{"compound": "Sn6SSe2Te3", "space_group": "C2/m, No. 12", "method": "PET-MAD-S 1.6 (machine-learned potential)", "lowest optical phonon at the zone centre (negative if imaginary) [cm⁻¹]": -51.53}
{"compound": "WNi7", "space_group": "I4/mmm", "method": "MACE-MPA-0 (machine-learned potential)", "lowest optical phonon at the zone centre (negative if imaginary) [cm⁻¹]": 116.1}
{"compound": "Ge-IV", "method": "DFT-LDA", "lowest optical phonon at the zone centre (negative if imaginary) [cm⁻¹]": 75.36}
{"compound": "Ru3Cu2", "space_group": "R-3m", "method": "DFT (PBEsol)", "lowest optical phonon at the zone centre (negative if imaginary) [cm⁻¹]": 64.95}
{"compound": "beta-InSe", "system": "+2% uniaxial strain along [0001]", "method": "DFT-LDA", "lowest optical phonon at the zone centre (negative if imaginary) [cm⁻¹]": 20.07}
{"compound": "MnCr4Al", "space_group": "F-43m, No. 216", "method": "DFT (PBEsol)", "lowest optical phonon at the zone centre (negative if imaginary) [cm⁻¹]": 193.4}
{"compound": "CdHgSeTe", "space_group": "Pmm2, No. 25", "method": "r2SCAN meta-GGA", "lowest optical phonon at the zone centre (negative if imaginary) [cm⁻¹]": 19.43}
{"compound": "TaCu5", "space_group": "Cmmm, No. 65", "method": "DFT (PBEsol)", "lowest optical phonon at the zone centre (negative if imaginary) [cm⁻¹]": 101.3}
{"compound": "KHgSe", "space_group": "C2/m, No. 12", "method": "DFT (PBEsol)", "lowest optical phonon at the zone centre (negative if imaginary) [cm⁻¹]": 45.42}
{"compound": "InScB2N4", "space_group": "P3m1", "method": "r2SCAN meta-GGA", "lowest optical phonon at the zone centre (negative if imaginary) [cm⁻¹]": -55.44, "mean electronic relative permittivity": 6.649, "long-wavelength refractive index (mean over directions)": 2.579}
{"compound": "TaAs", "space_group": "I41md, No. 109", "method": "DFT (PBEsol)", "lowest optical phonon at the zone centre (negative if imaginary) [cm⁻¹]": 125.5}
{"compound": "HgPbZn2S3Se", "space_group": "Cm, No. 8", "method": "PET-OMat-S (machine-learned potential)", "lowest optical phonon at the zone centre (negative if imaginary) [cm⁻¹]": 15.75}
{"compound": "Cs3RbO2", "space_group": "P-4m2, No. 115", "method": "DFT-LDA", "lowest optical phonon at the zone centre (negative if imaginary) [cm⁻¹]": -28.01}
{"compound": "Ga5AlN4As2", "space_group": "Cm, No. 8", "method": "PET-OMat-S (machine-learned potential)", "lowest optical phonon at the zone centre (negative if imaginary) [cm⁻¹]": 68.62}
{"compound": "ScCuAlSn", "space_group": "Pmmm, No. 47", "method": "HSE12s", "lowest optical phonon at the zone centre (negative if imaginary) [cm⁻¹]": 61.31}
{"compound": "Ca2ScBiO6", "space_group": "Fm-3m, No. 225", "method": "SevenNet-0 (machine-learned potential)", "lowest optical phonon at the zone centre (negative if imaginary) [cm⁻¹]": -226.3}
{"compound": "Nb3TiC2Sn2", "space_group": "P3m1, No. 156", "method": "PET-OMAD-S (machine-learned potential)", "lowest optical phonon at the zone centre (negative if imaginary) [cm⁻¹]": 72.51}
{"compound": "La6UO12", "space_group": "R-3, No. 148", "system": "+1% biaxial strain in the (0001) plane", "method": "r2SCAN meta-GGA", "lowest optical phonon at the zone centre (negative if imaginary) [cm⁻¹]": 86.64, "mean electronic relative permittivity": 4.284, "long-wavelength refractive index (mean over directions)": 2.070, "birefringence (extraordinary less ordinary index)": -0.049}
{"compound": "In3GaAs3Bi", "space_group": "P4/mmm, No. 123", "method": "PET-OMAD-S (machine-learned potential)", "lowest optical phonon at the zone centre (negative if imaginary) [cm⁻¹]": -69.03}
{"compound": "Zr4MoN4", "space_group": "I4/m, No. 87", "method": "PET-OMAD-S (machine-learned potential)", "lowest optical phonon at the zone centre (negative if imaginary) [cm⁻¹]": 121.5}
{"compound": "VCoGe", "space_group": "P63mc, No. 186", "method": "r2SCAN meta-GGA", "lowest optical phonon at the zone centre (negative if imaginary) [cm⁻¹]": 128.6}
{"compound": "C2H3N", "space_group": "P21/c, No. 14", "system": "at 1.5 GPa", "method": "HSE06+D3(BJ)", "lowest optical phonon at the zone centre (negative if imaginary) [cm⁻¹]": 89.54}
{"compound": "Cr4Zn2CO", "space_group": "P-3m1, No. 164", "method": "r2SCAN meta-GGA", "remark": "not the ground state; doubtful", "lowest optical phonon at the zone centre (negative if imaginary) [cm⁻¹]": 84.41}
{"compound": "trigonal Se", "space_group": "P3121", "system": "+4.5% uniaxial strain along [11-20]", "method": "vdW-DF2", "lowest optical phonon at the zone centre (negative if imaginary) [cm⁻¹]": 91.93}